First-principles data

In experiments on Ni (fcc, Fm-3m), the shear modulus is 76 GPa and the Young's modulus is 205 GPa (288 K). At the DFT (r2SCAN) level, hcp Ni shows a shear modulus of 93 GPa and a Young's modulus of 243 GPa.
At the DFT (r2SCAN) level, InTi4N3 (P63/mmc) shows a shear modulus of 143 GPa and a Young's modulus of 348 GPa.